First-principles data

Formula & Space group & Case & Theory & Remark & Result \\
\hline
gaseous TeF3 & - & name: tellurium trifluoride & G0W0@ωB97X-D3(BJ)//ωB97X-D3(BJ) & not checked against measurements & negative of the energy of occupied level 1 relative to vacuum, counted from the highest, degenerate levels grouped 10.6 eV; negative of the energy of occupied level 2 relative to vacuum, counted from the highest, degenerate levels grouped 12.6 eV; negative of the energy of occupied level 3 relative to vacuum, counted from the highest, degenerate levels grouped 13.1 eV; negative of the energy of occupied level 4 relative to vacuum, counted from the highest, degenerate levels grouped 14.3 eV; negative of the energy of occupied level 5 relative to vacuum, counted from the highest, degenerate levels grouped 14.6 eV; negative of the energy of occupied level 6 relative to vacuum, counted from the highest, degenerate levels grouped 14.9 eV \\
reaction Ti(CH3CH(CH3)O)4* → Ti(CH3CH(CH3)O)3* + CH3CH(CH3)O* on Si/Ti-terminated C54-TiSi2(131) (axes a < b < c) & - & - & harmonic transition-state theory on rev-vdW-DF2 & this method missed its lab check on barriers; the barrier may be too low, as DFT didn't follow the whole path & log10 k$_f$(200 °C) in s⁻¹ 11.1; log10 k$_f$(300 °C) in s⁻¹ 11.4; log10 k$_f$(400 °C) in s⁻¹ 11.6; log10 of the reverse rate constant in s⁻¹ at 300 °C, per site at unit coverages -2.2; log10 of the reaction probability per gas-surface collision at 300 °C 0.0 \\
Si$_3$H$_8$ adsorbed on Si-terminated tetragonal WSi$_2$(112) precovered with 4.0 N(CH$_3$)$_2$ per nm² & - & 1.24 nm² cell & rev-vdW-DF2 & this method missed its lab check on clean surfaces & adsorption energy (negative values indicate binding) -0.43 eV; coverage-induced change in adsorption energy from the clean surface (positive if weaker) 0.11 eV \\
the reaction NiHCl* + H* → NiCl* + H2* on Ni(111) & - & - & optB88-vdW//rev-vdW-DF2 & the same calculation in rev-vdW-DF2 missed its lab check & reaction barrier referenced to the separately adsorbed reactants 1.08 eV \\
baddeleyite (zirconia) & - & Ir incorporated on the Zr sublattice (Ir$_{Zr}$), charge -2, spin 1/2, about C1 symmetry, nucleus: Ir with 4 O at 1.93 to 2.07 Å and 1 Zr at 2.83 Å, part of the defect and with the most spin & DD-PBE0 on HSE06 geometries & this charge is never the stable one & atomic spin population (Voronoi partitioning) 0.820 electrons \\
abstraction saddle point of the gas-phase reaction Nb(CH$_3$O)$_5$ + OH → Nb(CH$_3$O)$_4$(HCHO) + H$_2$O & - & doublet path & ωB97X-D3(BJ) & - & breaking carbon–hydrogen bond distance 1.22 angstrom; Mayer bond order for the C-H bond being cleaved 0.68; d(O–H) of the forming bond 1.56 angstrom; Mayer bond order of the developing oxygen–hydrogen bond 0.20 \\
amorphous TiO2 & - & reaction Ti-O + HBr → Ti-Br + H-O of one molecule with one Ti-O bond, at one 1.77 Å bond picked as typical, with the attacked Ti bonded to 6 O, and the leaving O to 2 Ti at an angle of 155° to the bond & rev-vdW-DF2 on r²SCAN+rVV10 geometries & the same calculation in r2SCAN+rVV10 missed its lab check on reaction energies; a learned potential made the glass; other bonds change too; the search is unsure in glasses with a metal; the molecule splits at another bond first; the attacked bond doesn't fully break & overall reaction energy from the free gas molecule and guest-free glass to the product (negative if downhill) 1.86 eV \\
amorphous Nb$_2$O$_5$ network & - & reaction Nb-O + H2 → Nb-H + H-O of one molecule with one Nb-O bond, at one 1.89 Å bond picked as typical, with the attacked Nb bonded to 7 O, and the leaving O to 2 Nb at an angle of 139° to the bond & r²SCAN+rVV10 & a learned potential made the glass & ΔE$_{ZPE}$ (free gas + empty glass → pre-reactive complex) 0.11 eV \\
Ru (ruthenium) & P6$_3$/mmc & ordered alloy with iridium at a site fraction x = 1/16 on the ruthenium sublattice, neutral Ru15Ir cell of symmetry P-6m2, in tension along [0001], other stresses relaxed & DFT-PBEsol & - & σ$_{true}$ at 15% tensile strain 45.3 GPa \\
monoclinic HfO$_2$ with a fluorinated (001) face carrying bridging fluorine at an areal density of 7.6 nm⁻² & - & surface Hf atom (bonded to 4 O and 2 F, and to O of the adsorbate; 1.0 Å below the adsorbate-free surface's top heavy atom) beside intact adsorbed H2O, coverage 0.95 per nm² & HSE06 ΔSCF on r²SCAN+rVV10 geometries & its lab check passed, but had no case like this; one of several forms of this termination; the surface is metastable, as it has a lower form; its calibration, in a metal, may not carry over; less sure for a transition metal in a compound & Hf 4f7/2 core ionization energy (relative to the vacuum level of the surface with no adsorbate, calibrated using one experimental peak) 22.79 eV \\
WS$_2$ (tungsten disulfide) & - & struck W lattice atom, 2H polytype, bonded to 6 S, 150-atom cell at 0 K, at r2SCAN+rVV10's lattice, kicked about 3° off [10-10], 65° from pointing at a bonded neighbour, on a line that passes 1.4 Å from the W atom 2.8 Å ahead & r²SCAN molecular dynamics & - & highest kinetic energy reached by any atom except the primary knock-on atom after a recoil of 32.6 eV 8.0 eV; highest kinetic energy reached by any atom except the primary knock-on atom after a recoil of 35.7 eV 8.9 eV; highest kinetic energy reached by any atom except the primary knock-on atom after a recoil of 42.8 eV 10.5 eV; highest kinetic energy reached by any atom except the primary knock-on atom after a recoil of 51.4 eV 11.5 eV; highest kinetic energy reached by any atom except the primary knock-on atom after a recoil of 61.6 eV 12.4 eV; highest kinetic energy reached by any atom except the primary knock-on atom after a recoil of 74 eV 14.0 eV \\
Ta$_2$O$_5$ (amorphous, 4.7 surface OH per nm²) & - & C atom (in C8H26HfN4; bonded to 3 H and N; C-N 1.46 Å) of reacted Hf(NMe2)4 (turned into C8H26HfN4 (with H2 from the slab, on O)), coverage 0.79 per nm² & r²SCAN ΔSCF on r²SCAN+rVV10 geometries & its lab check passed, but had no case like this; one small patch, and a learned potential made the glass; the surface is metastable, as it has a lower form; other products may be lower & C 1s core ionization energy (relative to the vacuum level of the surface with no adsorbate, calibrated using one experimental peak) 289.81 eV \\
Mg:Hf$_{0.5}$Zr$_{0.5}$O$_2$ in the antipolar Pbca phase, 6.25 cation% Mg, with compensating V_O on 3.12% of O sites & - & clamped to the polar phase's (001) plane at +2% biaxial strain, in its own lowest orientation, one quasi-random Hf15Zr15Mg2O62 cell & DFT-PBEsol & not checked against measurements & calculated band gap E$_g$ (counting any defect levels) 3.6 eV \\
cassiterite (tin dioxide) & - & Ga–Ga complex (Ga$_{Sn}$–Ga$_{Sn}$), charge -1, spin 1/2, about Cs symmetry, nucleus: O with 2 Ga at 2.17 Å and 1 Sn at 2.18 Å, with the most spin & DFT-HSE06 & - & p-orbital spin population in the atom's PAW sphere 0.732 electrons \\
GaAs (F-43m) with Zr on 3.12% of the Ga sites (6.9×10²⁰ cm⁻³) & - & periodic array of neutral dopants, at the undoped r2SCAN lattice, no spin-orbit coupling & DFT-r2SCAN & not checked against measurements & shift of the valence band maximum on doping, referenced to the host atomic cores -0.107 eV; fraction of spectral weight preserved at the valence band edge 94 %; Zr character at the top of the valence band 2.9 %; VBM spin splitting (minority − majority) 0.010 eV; ΔE$_C$ on doping (host-core aligned) 0.039 eV; CBM spectral weight 90 % \\
GaAlAs$_2$:Be (P-4m2, [Be] = 6.8×10²⁰ cm⁻³, 6.25% of Ga sites) & - & ordered alloy, periodic array of neutral dopants, at the undoped r2SCAN lattice & DFT-r2SCAN & the same calculation in HSE06 missed its lab check & SOC-induced change in optical effective mass (undoped host, rigid bands, same hole concentration) 23 % \\